trigonal Sc₂TaC₃ in P3̄m1, No. 164
functional: r2SCAN
modulus of rigidity: 137 GPa
elastic modulus (E): 337 GPa

monoclinic Ca₄SiTe₂ (010) in Cc, No. 9
functional: r2SCAN
surface energy: 0.65 J/m2

orthorhombic ScHf₂GeSi₂ in Cmcm, No. 63
functional: r2SCAN
crystallographic density Dx: 8.39 g/cc
formation energy ΔEcp relative to the most competing phases: 38 meV per atom
atomisation energy per atom: 5.83 eV per atom
DOS at the Fermi level: 0.37 per eV per atom

tetragonal CaCeAlO₄ in I4mm, No. 107
functional: r2SCAN+U
atomic volume: 11.9 Å3/atom

tetragonal Ba₄LaIn₂HfO₁₀ in P4/mmm, No. 123
functional: r2SCAN
ΔHf: -2.87 eV per atom

MgTiN2 in Fd-3m
functional: HSE06
atomic volume: 9.7 Å3/atom

cubic Sc₃MgCu₄ (110) in Im3̄m, No. 229
functional: r2SCAN
surface energy: 1.29 J/m2

triclinic EuAg₁₅CdIn₁₅Se₁₆S₁₆ in P1, No. 1
functional: r2SCAN+rVV10
crystallographic density Dx: 5.36 g/cc
formation energy ΔEcp relative to the most competing phases: 30 meV per atom
atomisation energy per atom: 3.44 eV per atom

orthorhombic CaSb₂O₄ in Pbcm, No. 57
functional: r2SCAN
crystallographic density Dx: 4.81 g/cc
atomisation energy per atom: 4.67 eV per atom

monoclinic Cd₂ZnBeS₄ in Pc, No. 7
functional: HSE06
calculated bandgap energy: 3.14 eV

orthorhombic Hf₂NbC₂N in Immm, No. 71
functional: r2SCAN
modulus of rigidity: 200 GPa
elastic modulus (E): 483 GPa

tetragonal Mg₂₆O₂₅ in P4/mmm, No. 123
functional: r2SCAN
degree of elongation of the equilibrium particle shape: 1
degree of flatness of the equilibrium particle shape: 2.05
surface area fraction of the dominant form on the equilibrium crystal shape: 51 %
average surface energy γ_avg of the Wulff particle: 0.78 J/m2
formation energy ΔEf for a 5 nm crystallite: -2.819 eV per atom
particle sphericity from the Wulff construction: 0.76

tetragonal Zn₃BeTe₄ in I4̄2m, No. 121
functional: r2SCAN+rVV10
bulk modulus B0: 54 GPa

orthorhombic Lu₂Ti₃O₇S₂ in Cmc2₁, No. 36
functional: HSE06
ΔHf: -3.02 eV per atom

rhombohedral Ba₂Cu₃Ag₁₄ (011̄1) in R3̄m, No. 166
functional: r2SCAN
surface energy: 0.87 J/m2

chalcopyrite AgAlS₂, P_S
functional: r2SCAN+rVV10, against HSE06's band edges
donor transition level below the conduction band minimum: 2.74 eV
dopant acceptor ionization energy EA − EV: 1.52 eV
deepest defect level measured from the nearest band edge: 1.52 eV